DFT results

crystal; functional; remark; thermochemical threshold E_th(0 K) [eV]
gas-phase dissociative ionization e⁻ + HfF(NMe2)3 → HfF(NMe2)2⁺ + NMe2 + 2 e⁻; B2GP-PLYP-D3(BJ)//ωB97X-D3(BJ); not checked against measurements; 10.09
gas-phase dissociative electron attachment e⁻ + InH(OiPr) → InH⁻ + OiPr; PBE0-D3(BJ)//ωB97X-D3(BJ); not checked against measurements; 1.47